Computed values

HfO₂:Er (Pca2₁, 6.25% cation-site substitution, 1.56% of O sites vacant for charge balance) (zero pressure, one Hf₃₀Er₂O₆₃ SQS) was studied in LDA (remark: not checked against measurements), where its average ion-clamped dielectric constant ε_∞ equals 5.09.
Within r2SCAN, tetragonal (P42/nmc) HfO2 with Ca on 6.25% of the cation sites and compensating vacancies on 3.12% of the O sites (stress-free, one quasi-random Hf30Ca2O62 cell) (remark: not checked against measurements; the tetragonal cell is distorted, and is tetragonal only on average) is found to have an average ion-clamped dielectric constant ε_∞ of 4.60.
tetragonal (P42/nmc) HfO2 with Si on 3.12% of the cation sites and uncompensated vacancies on 1.56% of the O sites (stress-free, one quasi-random Hf31SiO63 cell) was studied in PBEsol (remark: not checked against measurements; the cell is held, and may deform if free), where its average ion-clamped dielectric constant ε_∞ equals 5.30.
Within PBEsol, tetragonal (P42/nmc) ZrO2 with Y on 18.8% of the cation sites and compensating vacancies on 4.69% of the O sites (stress-free, one quasi-random Zr26Y6O61 cell) (remark: the tetragonal cell is distorted, and is tetragonal only on average; nearer to cubic than to tetragonal) is found to have an average ion-clamped dielectric constant ε_∞ of 5.30.